Simulation summary

Compound  Space group  Method  Result
W8NbMo  P-1  PET-OMAD-S (machine-learned potential)  frequency of the lowest Γ-point optical mode (negative values denote imaginary frequencies) 132.1 cm⁻¹
Ag3CuAl2  P3m1  HSE12s+SOC  calculated energy band gap 0.00 eV